When AlNbO₄ (Cmmm, no. 65) ([001] axis strained uniaxially by +2%) is calculated with DFT-LDA, the lowest optical-branch frequency at the BZ center (negative for an imaginary mode) is -51.22 cm⁻¹, the average ε∞ is 5.150 and the static refractive index n(0) averaged over directions is 2.269.
When Pt₆InP (P4/mmm, no. 123) is calculated with PET-MAD-S 1.6 (machine-learned potential), the lowest optical-branch frequency at the BZ center (negative for an imaginary mode) is -211.6 cm⁻¹.
We ran MACE-MPA-0 (machine-learned potential) on L10 PtZn and found that its lowest optical-branch frequency at the BZ center (negative for an imaginary mode) is 136.3 cm⁻¹.
When HfGeO₄ (P4̄m2, no. 115) is calculated with DFT (PBE) (remark: doubtful), the lowest optical-branch frequency at the BZ center (negative for an imaginary mode) is 30.61 cm⁻¹, the average ε∞ is 5.879 and the static refractive index n(0) averaged over directions is 2.425.
When LaNbC2 (P4/mmm) (on the lattice of ScNbC2) is calculated with DFT (PBEsol), the lowest optical-branch frequency at the BZ center (negative for an imaginary mode) is -381.8 cm⁻¹.
When RbKHgO₂ (I4mm, no. 107) ([001] axis strained uniaxially by -2.4%) is calculated with DFT (PBE), the lowest optical-branch frequency at the BZ center (negative for an imaginary mode) is 57.74 cm⁻¹, the average ε∞ is 3.026, the static refractive index n(0) averaged over directions is 1.740 and the extraordinary minus ordinary refractive index is 0.242.
We ran PET-OMat-S (machine-learned potential) on Ta₂WRu (P4/mmm, no. 123) (uniaxially strained by +3% along [110], zero transverse strain) and found that its lowest optical-branch frequency at the BZ center (negative for an imaginary mode) is 91.62 cm⁻¹.
When ordered AlP₀.₅As₀.₅ (P4̄m2, no. 115) ([110] axis strained uniaxially by +2%) is calculated with DFT (PBEsol), the lowest optical-branch frequency at the BZ center (negative for an imaginary mode) is 84.43 cm⁻¹.
When K2Se (Fm-3m) (on the lattice of K2S) is calculated with DFT-LDA, the lowest optical-branch frequency at the BZ center (negative for an imaginary mode) is 146.8 cm⁻¹ and the average ε∞ is 3.474.
We ran DFT (PBE) on SnS₂ (I4̄2d, no. 122) and found that its lowest optical-branch frequency at the BZ center (negative for an imaginary mode) is 63.11 cm⁻¹.
When KLiSe (P4/nmm, no. 129) ([100] axis strained uniaxially by +0.8%) is calculated with DFT (PBEsol), the lowest optical-branch frequency at the BZ center (negative for an imaginary mode) is 90.89 cm⁻¹, the average ε∞ is 4.121 and the static refractive index n(0) averaged over directions is 2.030.
When a sheet of HfSnSe4 is calculated with PET-OMat-S (machine-learned potential), the lowest optical-branch frequency at the BZ center (negative for an imaginary mode) is 27.01 cm⁻¹.
We ran GFN1-xTB (tight binding) on wurtzite AlP (P63mc) (+2% biaxial strain in the (0001) plane, other dimensions held) and found that its lowest optical-branch frequency at the BZ center (negative for an imaginary mode) is 97.39 cm⁻¹.
When Ta₂CS (R3̄m, no. 166) ((101̄0) biaxial strain, ε∥ = -3.6%, ε⊥ = 0) is calculated with PET-OMAD-S (machine-learned potential), the lowest optical-branch frequency at the BZ center (negative for an imaginary mode) is 155.7 cm⁻¹.
In experiments on Mg2SiO4 (forsterite), the refractive index is 1.67 (at 589 nm, single value for birefringent crystal). In experiments on Mg2SiO4 (forsterite, Pnma), the size of the birefringence is 0.035 (at 589 nm). We ran DFT (PBE) on ringwoodite (Mg₂SiO₄) and found that its lowest optical-branch frequency at the BZ center (negative for an imaginary mode) is 196.2 cm⁻¹, its average ε∞ is 3.040, its static refractive index n(0) averaged over directions is 1.744 and its extraordinary minus ordinary refractive index is 0.000.
In experiments on unstrained ZrO2 (baddeleyite, P21/c), the size of the birefringence is 0.07 (single crystal, at 589 nm). In experiments on unstrained ZrO2 (phase not stated), the electronic permittivity is 4.8 (from refractive index squared) and the refractive index is 2.2 (mean index). We ran DFT (PBEsol) on rutile-type ZrO₂ ((001) biaxial strain, ε = -2.25%) and found that its lowest optical-branch frequency at the BZ center (negative for an imaginary mode) is 55.97 cm⁻¹, its average ε∞ is 5.196, its static refractive index n(0) averaged over directions is 2.279 and its extraordinary minus ordinary refractive index is 0.134.